Computed values

PBEsol run on KHgTe (space group C2/m) finished: mean distance from the Te site to its 7 nearest neighbours = 3.269 Å